Simulation summary

Formula	Symmetry	System	Theory	Result
orthorhombic CsUAuTe3	#63	-	LDA	mean density of states in a window of roughly ±0.4 eV centred on EF 1.190 states/eV per atom; near-EF spin polarization 98.69 %; largest local spin magnetic moment μ_spin 2.021 Bohr magnetons
Mg5Zn3	P63/mcm	Au substituting for Mg (8-fold site), 1 in 20	SCAN+rVV10	mean density of states in a window of roughly ±0.4 eV centred on EF 0.318 states/eV per atom